DFT results

According to r2SCAN with spin–orbit coupling, monoclinic Cu2MgSiTeSe3 in Cm, No. 8 (remark: The undoped crystal's own electrons and holes change the coefficient by 10 μV/K or more up to 10¹⁸ per cm³ at 900 K, and the second set's often at heavier doping and lower temperature too. Those values hang on the gap, and on giving electrons and holes the same relaxation time. r2SCAN usually makes a gap too narrow. HSE06 gives these bands a gap of 1.70 eV) has a σ/τ (undoped, best-conducting axis, 600 K) of 0.00013 ×10¹⁸ per Ω m s, a σ/τ (undoped, best-conducting axis, 900 K) of 0.0093 ×10¹⁸ per Ω m s, an undoped conductivity-to-relaxation-time ratio in the second most conductive principal direction at 600 K of 0.00011 ×10¹⁸ per Ω m s, an undoped conductivity-to-relaxation-time ratio in the second most conductive principal direction at 900 K of 0.0073 ×10¹⁸ per Ω m s, an undoped electrical conductivity normalised by relaxation time τ (third principal axis, 600 K) of 8.6e-05 ×10¹⁸ per Ω m s and an undoped electrical conductivity normalised by relaxation time τ (third principal axis, 900 K) of 0.0058 ×10¹⁸ per Ω m s.